Calculated properties

When FeZrF7 [#14] is calculated with r2SCAN+U+rVV10, the volume is 12.5 Å^3/atom.
We ran r2SCAN meta-GGA on the (010) surface plane of ordered In0.5Al0.5N [#33] and found that its γ_surf is 1.95 J m⁻².
We ran r2SCAN+DMFT at 600 K with a fixed double counting, paramagnetic on CuAl2-type iron distannide and found that its gap in the paramagnetic DMFT spectral function is 0.0 eV, its largest DMFT instantaneous local moment m_inst along the spin quantisation axis is 2.16 Bohr magnetons and its long-lived local magnetic moment (DMFT) is 1.50 Bohr magnetons.
We ran r2SCAN meta-GGA on NaSrSb [#216] and found that its bulk modulus B is 26 GPa.
We ran GGA-PBEsol on LiNi [#187] and found that its volume is 10.9 Å^3/atom.
We ran r2SCAN meta-GGA on Ca3MnGe4As2 [#164] and found that its bulk modulus B is 53 GPa.
We ran r2SCAN meta-GGA on Mn3Pd [#71] and found that its bulk modulus B is 106 GPa.
When the (11-23) surface plane of Ta3B [#167] is calculated with r2SCAN meta-GGA (remark: perhaps lowered by a distortion), the γ_surf is 2.48 J m⁻².
When HfTi2O [#65] is calculated with r2SCAN meta-GGA, the E_form is -1.55 eV/atom.
We ran r2SCAN meta-GGA on Ni15S32 [#148] and found that its E_form is -0.41 eV/atom.
When MnAu6Zn [P4/mmm] is calculated with r2SCAN meta-GGA, the largest local moment is 4.33 Bohr magnetons, the net magnetization is 0.00 T, the modulus of the electron spin polarization P(E_F) is 0.00 % and the min(E_non-FM) − E_FM is -35 meV per magnetic atom.
We ran diffusion Monte Carlo on cohesion (with LDA's fixed nodes, against r2SCAN) on LiBe3BO5 [#4] and found that its ΔE_coh (DMC − DFT) is -0.13 eV/atom.
We ran r2SCAN meta-GGA on MnMoN2 [Pbcm] and found that its density is 7.39 g/cc and its cohesive energy is 5.24 eV/atom.
When MgSb2S4 [#12] is calculated with HSE06 hybrid DFT, the calculated band gap is 1.97 eV.
We ran r2SCAN meta-GGA on NbOF [#14] (nonmagnetic calculation) and found that its E_form is -2.62 eV/atom.
We ran r2SCAN meta-GGA on BaCr2As2 [#139] and found that its E_form is -0.74 eV/atom.
We ran HSE06 hybrid DFT on CaCO3 [C2221] and found that its calculated direct band gap is 7.83 eV.
When Ba3Sr4Gd3Y3PtTe12 [R3] is calculated with r2SCAN meta-GGA (remark: the magnetic order is undecided), the largest local moment is 7.09 Bohr magnetons, the net magnetization is 0.09 T and the min(E_non-FM) − E_FM is -15 meV per magnetic atom.
We ran r2SCAN+rVV10 on Cd2Ga3P3Se2 [#44] (nonmagnetic calculation) and found that its volume is 22.9 Å^3/atom.
We ran r2SCAN+rVV10 on the (010) surface plane of GaSe (gallium monoselenide) [#14] and found that its γ_surf is 0.43 J m⁻².
We ran r2SCAN+rVV10 on AgBi2Te4 [#2] and found that its density is 7.73 g/cc, its energy relative to the most stable decomposition products is 25 meV/atom and its cohesive energy is 2.79 eV/atom.
We ran r2SCAN+U on AgCuRhTiO4 [#129] and found that its volume is 14.8 Å^3/atom.
We ran r2SCAN+rVV10 on MoTe [Pnma] and found that its E_form is 0.18 eV/atom.
When LaBiPdS5 [#29] is calculated with r2SCAN+rVV10, the density is 5.82 g/cc, the energy relative to the most stable decomposition products is 48 meV/atom and the cohesive energy is 4.36 eV/atom.